Computed values

the intermediate in the aqueous cleavage of the Si-O bond of Si(OH)2F-OSi(OH)3 (a cluster model of SiO2) by OH⁻ with N(CH3)4⁺, 3 further explicit waters, etchant at 1 mol/L, its parts already together, associative path; at this point: adduct; B3LYP-D4/C-PCM; Si–O_LG distance (LG: leaving group) 1.743 angstrom